DFT results

monoclinic hafnium oxide, point defect Pd_Hf, charge -3, spin 1/2, about C1 symmetry, nucleus: Hf with 7 O at 1.95 to 2.29 Å, 3.67 Å from the atom with the most spin; DD-PBE0 on HSE06 geometries (remark: hardly checked against measurements for such a metal; the isotropic part lacks core polarization); isotropic ¹⁷⁷Hf hyperfine coupling a 4.79 MHz; axial ¹⁷⁷Hf hyperfine coupling b (A∥ = a + 2b) -0.38 MHz